Q: What does PET-OMat-S (machine-learned potential) give for Mg$_{3}$ZnO$_{4}$ (P3m1, no. 156)?
A: The atomic volume is 12.3 Å³ per atom.

Task: estimate the r²SCAN result for Mg$_{4}$La$_{2}$AlInO$_{2}$ (I4/mmm, no. 139).
Answer: atomic volume 20.5 Å³ per atom

Q: What does r²SCAN give for CaSe$_{2}$ (C2/m, no. 12)?
A: The atomic volume is 29.8 Å³ per atom.

Q: What does PET-MAD-S 1.6 (machine-learned potential) give for YPdIn (P$\bar{6}$2m, no. 189)?
A: The atomic volume is 21.8 Å³ per atom.

Q: What does r²SCAN give for CaGa$_{3}$ (Pm$\bar{3}$m, no. 221)?
A: The atomic volume is 19.8 Å³ per atom.

Task: estimate the PET-OMAD-S (machine-learned potential) result for MgSiPAs (I2$_{1}$2$_{1}$2$_{1}$, no. 24).
Answer: atomic volume 22.0 Å³ per atom

Task: estimate the DFT-LDA result for Sr$_{2}$ZnO$_{3}$ (Immm, no. 71).
Answer: atomic volume 14.2 Å³ per atom

Task: estimate the GGA-PBEsol result for TaRu4Al3 (P4/mmm).
Answer: atomic volume 13.8 Å³ per atom